First-principles data

Within SCAN, orthorhombic Al5InSb2As4 in Pmm2, no. 25 (remark: doubtful) is found to have a hole effective mass (harmonic mean over directions) of 0.339 m₀. Within PBEsol, tetragonal ZrO2 in P4_2/nmc, no. 137 (+1% [110] uniaxial strain) is found to have an electron band mass of 0.75 m₀. rhombohedral ZnCdTe2 in R3m, no. 160 (biaxial ε∥ = -2.4%, (0001) plane) was studied in PBE, where its strain component in the direction normal to (0001) equals 1.642 %. orthorhombic FePI in Pmn2_1, no. 31 (-1% [010] uniaxial strain) was studied in GW (G0W0@PBE), where its calculated bandgap energy equals 0.69 eV. Within PBEsol, Bi2InGaO6 in P-6m2 (at 6 GPa) is found to have an electron band mass of 0.37 m₀. Within PET-OMAD-S (machine-learned potential), monoclinic AlGa3In2P6 in Cm, no. 8 is found to have a mean atomic volume of 20.0 Å³/atom. Within PBE, hexagonal TaN in P-62m, no. 189 is found to have an electronic density of states at the Fermi level N(EF) of 0.091 states/eV per atom. tetragonal ZrGeO4 in I-4m2, no. 119 (biaxial ε∥ = +1.5%, (110) plane) was studied in HSEsol, where its calculated smallest direct gap equals 5.070 eV. Within PET-MAD-S 1.6 (machine-learned potential), Ba2ZrTiO6 in Pmm2 (+1.5% uniaxial strain along [001], other dimensions held) is found to have a ΔE vs. the undeformed cell of 1.985 meV atom⁻¹ and a uniaxial stress (+ tensile, − compressive) of 2.903 GPa. rhombohedral InScN2 in R-3m, no. 166 (biaxial ε∥ = -1.6%, (0001) plane) was studied in PBEsol, where its mean atomic volume equals 11.6 Å³/atom. Within PBEsol, monoclinic Al6Cu4CoIr in P2/m, no. 10 (at 12 GPa) is found to have a mean atomic volume of 12.6 Å³/atom. Within PBEsol, α-Li3N (biaxial ε∥ = -0.5%, (0001) plane) is found to have a strain component in the direction normal to (0001) of 0.048 %.